First-principles data

Within r²SCAN, monoclinic CaAl2TiO6 (space group No. 15) (remark: has imaginary modes) is found to have a most imaginary phonon frequency of -47 cm-1, a highest phonon frequency of 929 cm-1 and a highest longitudinal phonon frequency at gamma of 929 cm-1.